A lanthanum atom occupying a hafnium lattice site neighboring a titanium atom occupying a hafnium lattice site in HfSiO₄ (I4₁/amd) (charge +1, spin 1, about C1 symmetry, nucleus: Hf with 8 O at 2.04 to 2.29 Å, 8.56 Å from the atom with the most spin) was studied in r²SCAN on HSE06 geometries (remark: the isotropic part lacks core polarization), where its ¹⁷⁷Hf Fermi contact hyperfine interaction equals -8.02 MHz and its ¹⁷⁷Hf anisotropic hyperfine parameter b (A∥ = a + 2b) equals -0.27 MHz.
Within r²SCAN, Al on La's site next to N on O's site in hexagonal La2O3 (P-3m1) (charge -1, on the O site with 4 La at 2.37 to 2.45 Å) is found to have an O Bader charge (one atom, 3.6 Å from the defect center) of -1.37 e, an avg. Bader charge (2 La sites, 3.8 Å from defect center) of 2.08 e, a La Bader charge (one atom, 3.9 Å from the defect center) of 2.10 e, an O Bader charge (one atom, 4.1 Å from the defect center) of -1.44 e, an O Bader charge (one atom, 4.3 Å from the defect center) of -1.41 e and an avg. Bader charge (2 La sites, 5.7 Å from defect center) of 2.08 e.
inward O diffusion at Ir(111) (1.7 O/nm², most stable site at depth ≤ 2.15 Å → most stable site at 2.15–4.3 Å depth) was studied in BEEF-vdW on rescaled rev-vdW-DF2 geometries (remark: not checked against measurements; magnetic, but relaxed without spin; the saddle leads to a state with a displaced host atom; not the effective barrier, as the route passes a lower minimum that would trap the atom), where its saddle-point energy relative to the initial site, ZPE not included equals 3.01 eV.
A Zn atom (bonded to 4 O; to 5 O without the defect; 2.68 Å from the defect) at an O vacancy with one H 2.7 Å away (charge -1; as H on metal; the missing O was bonded to 2 In and 2 Zn; the metals nearest to the vacant site are In at 1.7 Å, Zn at 1.9 Å, In at 2.0 Å, Zn at 2.7 Å and Ga at 3.6 Å) in amorphous In-Ga-Zn-O (In:Ga:Zn = 5:1:6) was studied in LAK on r²SCAN geometries (remark: such values missed their lab check; a learned potential made the glass; it may ionize in a larger cell; metals trap two of the electrons, and in HSE06 such forms are almost never as stable as charge +1), where its C_Q (e²qQ/h) of ⁶⁷Zn equals -18.9 MHz.
The adsorbed product of the step O-ZnEt* + H2O → O-Zn(OH)* + C2H6 (earlier: ZnEt2 binds at O-H and loses Et as C2H6) on hydroxylated monoclinic HfO₂ (1̄11) facet with 2.3 terminal OH and 2.3 μ-OH groups per nm² (at a coverage of 0.76/nm²) was studied in r²SCAN on r²SCAN+rVV10 geometries (remark: the product may have lower forms), where its ΔE_vac relative to the adsorbate-free surface equals -0.34 eV.
Within RPBE on rescaled r²SCAN geometries, helium trapped by the oxygen vacancy in RuO₂ (P4₂/mnm) (He surrounded by 3 Ru and 1 O, including the cost of creating the vacancy, relative to gas-phase He and pure elemental O) (remark: not checked against measurements; run without spin, though r2SCAN would give the crystal moments) is found to have a heat of solution without zero-point correction of 4.19 eV.
Within HSE06-D3(BJ)//r²SCAN+rVV10, the etch step (*Ge)GeCl3 → *GeCl + GeCl2(g) (GeCl2 leaving; once the site has reacted with 2 HCl) on dimerized Si₀.₅Ge₀.₅(100)-(2×1) with all dimer atoms singly capped by chlorine (the Ge whose bonds of 2.15 Å and 2.49 Å are severed, initially bonded to Cl (2.15, 2.15, 2.16 Å) and Ge (2.49 Å), simulation cell of 1.22 nm²) (remark: includes the strain of a crowded layer; its k-points omit Γ, so the gap may be too wide; one random arrangement of the alloy) is found to have a computed electronic band gap of the thin slab prior to the step, with surface states included of 2.06 eV, a slab valence band maximum (VBM) including surface states, relative to vacuum, before reaction of -6.66 eV, a pre-reaction lowest unoccupied energy level of the slab with respect to vacuum of -4.60 eV and a computed thin-slab band gap including surface states at the transition state of 1.71 eV.
A Ga atom (bonded to 5 O; 3.57 Å from the defect) at interstitial H (charge +1; as a hydroxyl; nearest metals Ga at 2.5 Å, In at 2.6 Å, Ga at 2.6 Å, Ga at 2.7 Å and In at 2.8 Å) in a-InGaO (In:Ga = 1:5) was studied in r²SCAN (remark: not checked against measurements; a learned potential made the glass; without the cell's charged background, about 0.2 eV higher per unit of positive charge; with the core hole its sign may differ), where its Ga 1s binding energy shift without final-state effects, relative to the Ga average in the defect-free film equals 0.11 eV and its initial-state Ga 1s core-level binding energy shift relative to the same atom in the defect-free structure equals 0.06 eV.
a shorted capacitor of wurtzite AlN (0001) between V(111) electrodes (8 cation planes thick, bcc V strained to fit the film, abrupt single-domain model, at the interface that the polarization points toward) was studied in r²SCAN+rVV10 (remark: not checked against measurements; an electrode reconstructed), where its out-of-plane separation Δz between the film's outermost cations and the electrode's terminating plane equals 1.92 Å, its first-layer buckling of the electrode equals 0.41 Å, its Bader charge per unit area of the electrode half nearer the interface equals -1.20 e/nm², its average Bader charge per N atom in the film's outermost N layer equals -2.40 e and its largest outward offset of the film's N from its terminal cation layer equals -0.50 Å.
Within RPBE ΔSCF on r²SCAN+rVV10 geometries, a Ti atom (bonded to 4 O) of intact adsorbed Ti(OiPr)4 on bare Cu(111) surface (at a coverage of 0.67/nm²) (remark: its lab check passed, but had no case like this; its calibration, in a metal, may not carry over; less sure for a transition metal in a compound) is found to have a Ti 2p3/2 core-level binding energy (CLBE, Fermi-level reference, aligned to one measured peak) of 456.25 eV.
Within r²SCAN ΔSCF on r²SCAN+rVV10 geometries, a C atom (bonded to 3 H and Pt; one of 3 alike) of intact adsorbed Pt(MeCp)Me3 on bare Ru(0001) surface (at a coverage of 0.99/nm²) (remark: not checked against measurements; partly dissociated, with a bond stretched by over 18%; at best metastable, as a reacted form is lower) is found to have a C 1s binding energy plus the adsorbate-free surface's work function, minus the 1s binding energy of C bonded to 3 H and Pt in gas-phase Pt(MeCp)Me3 of -0.97 eV, an initial-state part of the C 1s shift (relative to C bonded to 3 H and Pt in gaseous Pt(MeCp)Me3, after adding the adsorbate-free surface's work function) of 1.45 eV and a final-state (screening) part of the C 1s shift (relative to C bonded to 3 H and Pt in gaseous Pt(MeCp)Me3, after adding the adsorbate-free surface's work function) of -2.42 eV.
Within BEEF-vdW on rev-vdW-DF2 geometries, an ordered monolayer of the alkyne C12H5F17 (Ge-H* + R-C≡CH → Ge-CH=CHR*, R = 1H,1H,2H,2H-perfluorodecyl) on (111)-oriented germanium passivated with one hydrogen atom on each topmost atom (surface density 2.41 molecules per nm², 1 in each cell) (remark: this kind of calculation missed its lab check; such changes were mostly too negative) is found to have a work function change upon coating (vacuum level shift, no band bending) of 0.65 eV.
Within RPBE//rev-vdW-DF2, the reaction SiH3CH3* → SiH2CH3* + H* on Si-terminated Mo3Si(110) precovered with 11.1 C per nm² (1.35 nm² cell) (remark: not checked against measurements; the surface itself rearranges; the layer rearranges into a lower form than its reference; an adsorbed state may be short-lived; it may split as it lands; the layer has a lower arrangement that the search missed; may include a further rebuilding of the surface) is found to have a ΔE of reaction with adsorbates at infinite separation of -0.71 eV.
Ce-substituted Pca2₁ ZrO₂, 12.5% of cation sites (biaxially strained (-2%) (111) film, single Zr₂₈Ce₄O₆₄ SQS, coherent polarization reversal through the tetragonal structure) was studied in LDA (remark: the same calculation in r2SCAN+rVV10 missed its lab check; real films switch at far lower fields), where its forward intrinsic coercive field (maximum-slope estimate from the switching path) equals 11.2 MV/cm and its intrinsic coercive field from the maximum slope of the switching path, backward equals 8.6 MV/cm.
Within BEEF-vdW on rescaled rev-vdW-DF2 geometries, a single S-for-Si substitution 4.6 Å deep in the Si/Ti-terminated C54-TiSi₂(131) slab (indexed with a < b < c) (remark: the same calculation in rev-vdW-DF2 missed its lab check on pure metals) is found to have an E_f(S_Si) referenced to H₂S(g) − H₂(g) and solid Si of -0.03 eV.
Within r²SCAN, the 14 non-hydroxyl O atoms (those within 4 Å of the defect) at two interstitial H from a split H2 (charge 0; as one H on metal and a hydroxyl; the metals nearest to either H are Zn at 1.7 Å, Zn at 2.0 Å, In at 2.5 Å, In at 2.6 Å and In at 2.6 Å) in amorphous In-Ga-Zn oxide (In:Ga:Zn = 5:1:3) (remark: not checked against measurements; a learned potential made the glass) is found to have an initial-state ⟨EB(defect) − EB(no defect)⟩ for the O 1s level of the same atoms of -0.02 eV.
Within r²SCAN on r²SCAN+rVV10 geometries, substitutionally Nb-doped HfS₂ (P-3m1, 4.17% of Hf sites, 6.2×10²⁰ cm⁻³) (bulk layered crystal, periodic array of neutral dopants, at the undoped r2SCAN+rVV10 lattice, site symmetry 2/m, no spin-orbit coupling) (remark: not checked against measurements; another form is close in energy, and other methods may prefer it) is found to have a computed mean in-gap impurity-band position ⟨EIB⟩ − E_VBM (majority spin) of 0.77 eV, a computed in-gap impurity band minimum above the VBM (majority spin) of 0.71 eV, a computed upper limit of the majority-spin band of impurity gap states above the valence-band maximum (VBM) of 0.81 eV, an occupancy of the majority-spin in-gap impurity band of 100 %, a Nb character of the majority-spin in-gap impurity band of 59 % and an in-gap IB weight on the NN atoms of Nb (majority spin, ↑) of 17 %.
A silicon atom occupying a nitrogen lattice site in hexagonal GaN (charge q = 0, spin moment 1 μB, n_def = 1×10²⁰ cm⁻³, orientationally averaged) was studied in r²SCAN + T-matrix and Boltzmann transport (remark: this method missed its lab check; leaves out scattering by the defect's spin or reorientation; the change in the bonds probably reaches beyond the atoms calculated), where its thermal conductivity (lattice part, 200 K) equals 102 W/(m·K), its thermal conductivity (lattice part, 400 K) equals 65.1 W/(m·K) and its thermal conductivity (lattice part, 600 K) equals 50.2 W/(m·K).
The band of the Hf-Cl stretch of Cl bonded to Hf (one mode per cell) at the reacting site after the step HfCl4 → HfCl3* + Cl* on W(110), with half a layer of O in threefold hollows (2×1) (1.1 nm² cell) was studied in rev-vdW-DF2 (remark: such values missed their lab check in r2SCAN+rVV10; the product may have lower forms), where its harmonic frequency equals 369 1/cm.
A Ta atom (in C8H24N4O3Ta; bonded to 4 N and O, and to O of the surface) of the adsorbed product of the step O-Ta(NMe2)4* + O3 → O-Ta(NMe2)3(NMeCH2-OOOH)* (earlier: Ta(NMe2)5 binds at O-H and loses NMe2 as HNMe2) on silanol-terminated SiO₂ (α-cristobalite, (101) face) with 4.9 single ≡Si–OH sites per nm² (at a coverage of 0.61/nm²) was studied in HSE06 ΔSCF on r²SCAN+rVV10 geometries (remark: its lab check passed, but had no case like this; its calibration, in a metal, may not carry over; the product may have lower forms; less sure for a transition metal in a compound), where its Ta 4f7/2 BE (vs. E_vac of the adsorbate-free surface, one-point calibration to experiment) equals 30.60 eV.
Within HSE06-D3(BJ), the band of the scissor of NH2 bonded to Si (one mode per cell) at the reacting site after the step N-H* + SiMe3(NMe2) → N-SiMe3* + HNMe2 on β-Si3N4(10-10) with 4.5 NH2 and 4.5 NH per nm² (1.3 nm² cell) (remark: such values missed their lab check in r2SCAN+rVV10; the product may have lower forms) is found to have a harmonic frequency of 1606 1/cm.
Within RPBE, N diffusion along the coincidence interface of Ir(111) with N-terminated WC-type TaN(0001) (16:13 surface unit cells, twist angle 13.9°, in-plane strain in TaN of 2.7% and 2.7%) (remark: the same calculation in r2SCAN missed its lab check; an idealized interface; some host atoms leave their sites in the lowest form) is found to have a segregation energy relative to the most stable site in bulk Ir (negative = favourable) of -1.50 eV.
Within PBEsol on HSE06 geometries, Hf on In's site with added H (charge +2; 3.6 Å into the bixbyite In2O3 from the interface; nearest its centre are H at 1.5 Å, Hf at 1.5 Å and O at 1.8 Å) in a stack of Al₂O₃ (amorphous) on In₂O₃(001) (bixbyite) (remark: atoms' shifts narrowly missed their lab check; one small model of the interface) is found to have a change in initial-state O 1s binding energy caused by the defect at one atom 1.8 Å from its centre of 0.72 eV, a change in initial-state O 1s binding energy caused by the defect at one atom 1.9 Å from its centre of 0.71 eV, a change in initial-state O 1s binding energy caused by the defect at one atom 2.0 Å from its centre of 0.74 eV, a change in initial-state O 1s binding energy caused by the defect at one atom 2.1 Å from its centre of 1.53 eV, a change in initial-state O 1s binding energy caused by the defect at one atom 2.2 Å from its centre of 0.68 eV and a change in initial-state O 1s binding energy caused by the defect at one atom 2.6 Å from its centre of 0.73 eV.
A carbon atom occupying an oxygen lattice site neighboring a fluorine atom occupying an oxygen lattice site in α-Al₂O₃ (R3̄c) (charge-state-specific ground-state geometry) was studied in HSE (remark: the pair may not be bound; the supercell may bias an open shell's anisotropy; not checked against measurements), where its strain derivative of the defect formation energy, dE_f/dε, for biaxial tension in the (001) plane, q = +2, EF at the VBM equals -77 meV/%, its dE_f/dε for uniaxial stress ∥ [100] (ε > 0 in tension, q = +2, EF = E_VBM, min. over orientations) equals -39 meV/% and its upper limit over orientations of the formation energy vs. tensile strain slope, uniaxial stress along [100], charge +2, Fermi energy at the valence band edge equals -4 meV/%.
Within r²SCAN, a Ga atom (bonded to 4 O; 3.51 Å from the defect) at an O vacancy holding one H (charge -1; as H on metal; the missing O was bonded to 3 Ga; nearest metals Ga at 1.5 Å, Ga at 2.0 Å, Zn at 2.7 Å, Ga at 2.8 Å and Zn at 3.4 Å) in a-GaZnO (Ga:Zn = 2:1) (remark: not checked against measurements; a learned potential made the glass; metals trap two of the electrons; without the cell's charged background, about 0.2 eV higher per unit of positive charge; with the core hole its sign may differ) is found to have a Ga 1s binding energy shift without final-state effects, relative to the Ga average in the defect-free film of 0.18 eV and an initial-state Ga 1s core-level binding energy shift relative to the same atom in the defect-free structure of 0.09 eV.
Within r²SCAN, cleavage on the (10-11) plane of LiNbO3 (R3c) (LiNbO3-type structure, a corrugated cut whose sides interlock by 0.60 Å, with O outermost on both sides) (remark: this cut was chosen for its relaxed work, and a flat one may break fewer bonds) is found to have a rigid decohesion energy at an opening of 0.15 Å of 0.104 J/m2, a rigid decohesion energy at an opening of 0.3 Å of 0.363 J/m2, a rigid decohesion energy at an opening of 0.45 Å of 0.714 J/m2, a rigid decohesion energy at an opening of 0.6 Å of 1.109 J/m2, a rigid decohesion energy at an opening of 0.66 Å of 1.272 J/m2 and a rigid decohesion energy at an opening of 0.8 Å of 1.650 J/m2.
Within ωB97M-V/C-PCM//B3LYP-D4, aqueous-phase Si–Cl bond breaking induced by the HF₂⁻ ion in Si(SiH₃)₃–Cl (model cluster for halogen-etched silicon) (no further explicit solvent waters, etchant at 1 M, associative pathway) (remark: this method missed its lab check; rough, as its top isn't a saddle; with so few waters the barrier may be far off) is found to have a Gibbs free energy of activation ΔG‡ at 25 °C for the greatest climb from the reactants or any previously reached minimum of 25.5 kJ mol⁻¹ and a log₁₀(k_TST/s⁻¹) per bond (25 °C, [etchant] = 1 M) of 8.3.
Within harmonic transition-state theory on rev-vdW-DF2, SiH₃Cl(ad) → SiH₂Cl(ad) + H(ad) on Ni/Si-terminated NiSi(111) precovered with 7.8 × 10¹⁴ Ni atoms/cm² (simulation cell of 1.16 nm² in the surface plane) (remark: this method missed its lab check on clean surfaces' barriers; an adsorbed state may be short-lived; the saddle is mainly another motion than the bond's breaking) is found to have a base-10 logarithm of the per-site reverse rate constant in s⁻¹ at 300 °C and unit coverages of 4.6.
The adsorbed product of the step RuCp2 → Ru(C5H5)* + C5H5* on Pt(111), with a quarter layer of O in fcc hollows (2×2) (coverage 0.94 per nm²) was studied in r²SCAN on r²SCAN+rVV10 geometries (remark: the program warned about the relaxation's electronic state; the product may have lower forms), where its work function (WF) of the surface with the adsorbed species equals 4.25 eV.
Within PBEsol on HSE06 geometries, Mg on Al's site next to Zn on Al's site in wurtzite AlN (P63mc) (charge -1, spin 1/2, about Cs symmetry, nucleus: Al with 4 N at 1.85 to 1.91 Å, 2.97 Å from the atom with the most spin) (remark: the isotropic part lacks core polarization) is found to have a ²⁷Al isotropic hyperfine coupling constant of 1.54 MHz and a ²⁷Al dipolar hyperfine coupling b (A∥ = a_iso + 2b) of 0.34 MHz.
A native carbon interstitial neighboring hydrogen at an interstitial site in diamond (C) (charge 0, Cs symmetry, local vibrational mode: the 3rd highest of 7, a bend or wag of H across its bond to C) was studied in r²SCAN, where its harmonic vibrational frequency equals 1819 1/cm, its harmonic frequency with ¹³C substituted for ¹²C at the defect C atom equals 1804 1/cm and its harmonic vibrational frequency with carbon-13 substituted for carbon-12 at a neighboring site 1.31 Å from the defect's carbon atom equals 1806 1/cm.
Within ωB97M-V/C-PCM//B3LYP-D4 with no outer waters and a literature proton hydration energy, aqueous-phase dissociation according to [Hg(C₅H₇O₂)(H₂O)₃]⁺ ⇄ H⁺ + [Hg(C₅H₇O₂)(OH)] + 2 H₂O (ligand, in any protonation state: acetylacetonate) (remark: the same calculation in ωB97M-V/SMD missed its lab check) is found to have an acid dissociation exponent at 25 °C of -3.1.